- Ni₂Pt₈RuIrSi₈ (space group Pm): r²SCAN+rVV10 (remark: doubtful: it includes the strain energy of another functional's geometry) formation energy -0.6 eV per atom
- Zr<sub>2</sub>TaSi<sub>2</sub> (space group P4/mbm): PET-OMat-S (machine-learned potential) formation energy -0.8 eV per atom
- Ta<sub>5</sub>WAu<sub>2</sub> (space group P-4m2): HSE06 hybrid DFT (remark: doubtful: it includes the strain energy of another functional's geometry) formation energy 0.0 eV per atom
- Hf2Sn3Se10 (space group C2/m): HSE06+D3(BJ) (remark: doubtful: it includes the strain energy of another functional's geometry) formation energy -0.8 eV per atom